Task: estimate the r2SCAN meta-GGA result for Re_i diffusion in NbN in P-6m2, no. 187.
Answer: QTAIM (Bader) net atomic charge of Re at the saddle point -0.40 e, magnetic moment of Re at the transition state 0 Bohr magnetons, relaxation volume ΔV_rel at the transition state 27.3 Å3, shortest Re-N interatomic distance at the saddle point 1.94 Å and shortest Re-Nb interatomic distance at the saddle point 2.27 Å